## (110)-oriented aluminum with 1.1 × 10¹⁴ fluorine atoms/cm² added to its bare surface, recoil ejection of F from the surface, individual trajectory of fluorine recoiling perpendicularly outward from the very top of the slab, initial kinetic energy 6.581 eV, 1 F–Al bond to the surface, 0 K, 0.90 nm² cell
r²SCAN molecular dynamics results
remark: the fragment may still share charge with the slab where its flight was stopped
kinetic energy of F along the surface normal at t = 6.87 fs: 5.15 eV
kinetic energy of F along the surface normal at t = 14.92 fs: 3.58 eV
kinetic energy of F along the surface normal at t = 22.86 fs: 2.64 eV
kinetic energy of F along the surface normal at t = 34.17 fs: 1.75 eV
kinetic energy of F along the surface normal at t = 47.46 fs: 1.47 eV
kinetic energy of F along the surface normal at t = 59.46 fs: 1.27 eV